Computed values

Q: What does r2SCAN give for manganese incorporated on the silicon sublattice (Mn_Si) in RuSi (space group Pm-3m) (remark: not checked against measurements; may not be converged with the cell's size)?
A: The solution energy (against bulk Mn and bulk Si) is -0.05 eV.

Q: What does r2SCAN give for the fluorine-lanthanum pair (F_O–La_Hf) in monoclinic HfO2 (charge state -2, at the O site coordinated by 3 Hf at 2.04–2.14 Å) (remark: such values missed their lab check)?
A: The initial-state O 1s binding-energy shift from the perfect crystal (one atom 2.4 Å from the defect's centre) is -0.53 eV, the initial-state O 1s binding-energy shift from the perfect crystal (one atom 2.6 Å from the defect's centre) is -0.57 eV, the initial-state O 1s binding-energy shift from the perfect crystal (one atom 2.7 Å from the defect's centre) is -0.49 eV, the initial-state O 1s binding-energy shift from the perfect crystal (one atom 2.9 Å from the defect's centre, the lower in value of 2 sorts there) is -0.57 eV, the initial-state O 1s binding-energy shift from the perfect crystal (one atom 2.9 Å from the defect's centre, the higher in value of 2 sorts there) is -0.09 eV and the initial-state O 1s binding-energy shift from the perfect crystal (one atom 3.0 Å from the defect's centre) is -0.53 eV.

Q: What does rev-vdW-DF2//r2SCAN+rVV10 give for ZnEt2 adsorbed on AlN(0001), with three F for every four top Al atoms (adsorbed as the whole molecule, 1.00 per square nanometre) (remark: not checked against measurements; the slab has an unscreened polarization field; at best metastable, as a reacted form is lower in r2SCAN+rVV10; a bond of the surface opens)?
A: The adsorption energy (negative if bound) is -1.80 eV.

Task: estimate the PBEsol on rescaled r2SCAN geometries result for P bound to the Rh vacancy in RhSi (space group Pnma) (remark: not checked against measurements; the lowest interstitial has a host atom off its site, which may take a high barrier to reach; in the undisturbed crystal it would dissolve less, bind to vacancies more strongly and perhaps move faster).
Answer: log10 of the vacancies per host atom needed to trap half of the P (100 °C) -36.4, log10 of the vacancies per host atom needed to trap half of the P (400 °C) -20.2 and log10 of the vacancies per host atom needed to trap half of the P (800 °C) -12.7

Task: estimate the r2SCAN result for an O atom (neighbours In at 2.09 Å (which has 6 O), In at 2.11 Å (3 O), In at 2.12 Å (5 O); 3.29 Å from the defect) at an O vacancy holding one H (charge 0; as H on metal; the missing O was bonded to 1 In and 2 Zn; nearest metals Zn at 1.6 Å, Zn at 2.0 Å, In at 2.1 Å, Zn at 3.8 Å and In at 4.0 Å) in InGaZnO4 (amorphous, low density, 5.24 g/cm³) (remark: not checked against measurements; a learned potential made the glass; it may ionize in a larger cell; this form is never the stable one in HSE06).
Answer: isotropic ¹⁷O hyperfine coupling -89.0 MHz, principal ¹⁷O hyperfine value (smallest in size) -79.0 MHz, principal ¹⁷O hyperfine value (middle in size) -80.0 MHz and principal ¹⁷O hyperfine value (largest in size) -109 MHz

Q: What does HSE06 give for Mn on Zr's site in Pb2ZrTiO6 (space group R3m) (remark: less sure for a partly filled d or f shell; the host's gap is unsure; this method missed its lab check)?
A: The transition level above valence band (0/-1) is 1.45 eV, the transition level below conduction band (0/-1) is 2.47 eV, the transition level above valence band (-1/-2) is 1.90 eV and the transition level below conduction band (-1/-2) is 2.02 eV.

Task: estimate the RPBE on rescaled r2SCAN geometries result for Re (space group P63/mmc) (remark: not checked against measurements).
Answer: bulk ballistic conductance per area at 300 K (along [2-1-10]) 1.10 ×10¹⁵ S/m²

Q: What does optB88-vdW//rev-vdW-DF2 give for CF2C(O)O adsorbed on Ir(111) precovered with 5.8 O per nm² (1.03 nm² cell) (remark: the same calculation in rev-vdW-DF2 missed its lab check on clean surfaces)?
A: The formation energy (against H2O(g), CH4(g), HF(g) and H2(g)) is 4.12 eV and the change in adsorption energy from the clean surface (positive if weaker) is 0.29 eV.